strontium cerium nitride SrCeN$_2$ [R$\bar{3}$m], (10$\bar{1}$0)-oriented surface, 10.4 Å film
functional: r²SCAN+D3(BJ)
calculated band gap E$_g$: 0.00 eV

SnPbSTe(010) slab [P2$_1$/m], 4.3 Å film
functional: DFT-r2SCAN
VBM depth below vacuum: 4.87 eV

barium copper manganese selenide BaCuMnSe$_3$ [Cmcm], (110)-oriented surface, 11.4 Å film
functional: DFT-HSE06
remark: doubtful: it includes the strain energy of another functional's geometry
E$_{surf}$: 0.26 J/m^2

paraelectric barium aluminate, phosphorus at the oxygen position (5-fold site), 1 in 24
functional: r²SCAN+rVV10
substitution energy E$_{sub}$: 7.34 eV